DFT results

Calculations on H₇LaMg₂ [P4₁2₁2] with r2SCAN meta-GGA yield an effective e_33 along the optimum direction of 0.00 C/m2, a highest longitudinal piezoelectric charge constant d of 0.0 pC/N, a highest piezoelectric d constant for shear deformation of 1.3 pC/N, a magnitude of the hydrostatic piezoelectric strain constant of 0.0 pC/N, an effective g_33 along the optimum direction of 0.0 mV m/N and a (k_t²)_max of 0.0 %.
Calculations on BeSe₂Zn [Cm] with r2SCAN meta-GGA yield an effective e_33 along the optimum direction of 0.16 C/m2, a highest longitudinal piezoelectric charge constant d of 1.2 pC/N, a highest piezoelectric d constant for shear deformation of 1.7 pC/N, a magnitude of the hydrostatic piezoelectric strain constant of 0.6 pC/N, an effective g_33 along the optimum direction of 15.7 mV m/N and a (k_t²)_max of 0.2 %.
With r2SCAN meta-GGA, we obtain for BeSe₄Zn₃ [I4̄2m] an effective e_33 along the optimum direction of 0.04 C/m2, a highest longitudinal piezoelectric charge constant d of 0.4 pC/N, a highest piezoelectric d constant for shear deformation of 0.9 pC/N, a magnitude of the hydrostatic piezoelectric strain constant of 0.0 pC/N, an effective g_33 along the optimum direction of 5.4 mV m/N and a (k_t²)_max of 0.0 %.
With r2SCAN+rVV10 and HSE06, we obtain for GdGeKS₄ [P2₁] an effective e_33 along the optimum direction of 0.33 C/m2, a highest longitudinal piezoelectric charge constant d of 5.0 pC/N, a highest piezoelectric d constant for shear deformation of 8.6 pC/N, a magnitude of the hydrostatic piezoelectric strain constant of 2.1 pC/N, an effective g_33 along the optimum direction of 50.8 mV m/N and a (k_t²)_max of 1.6 %.